Computed values

Compound; Theory; Remark; Rate per path of descending the step by exchange (25 °C) [s⁻¹]; Rate per path of descending the step by exchange (100 °C) [s⁻¹]; Rate per path of descending the step by exchange (250 °C) [s⁻¹]; Rate per path of descending the step by exchange (400 °C) [s⁻¹]
single Ti adatom at a type-A step edge (square microfacet) of Zr(0001); transition-state theory on RPBE with PBEsol's prefactor; "the same calculation in r2SCAN+rVV10 missed its lab check on barriers; functionals disagree on its spin; the slab's magnetism may be an artefact; the prefactor is assumed, and may be tenfold off"; 1.5e+06; 2.9e+07; 8.8e+08; 5.8e+09